## PbFe5 (P4/mmm), FM
HSE06 results
calculated VBM–CBM gap: 0.00 eV

## Pb3O4 (Pbam), -1% biaxial strain in the (001) plane
PBEsol results
electron band mass: 0.58 m_0

## cadmium indate (CdIn2O4) (P-42m)
optB88-vdW results
remark: doubtful: it includes the strain energy of another functional's geometry
ΔHf: -1.33 eV/atom

## Y5NiSe4 (I4/m), +0.8% biaxial strain in the (001) plane
SOGGA results
average DOS within approximately ±0.2 eV of the Fermi level: 0.714 states/eV per atom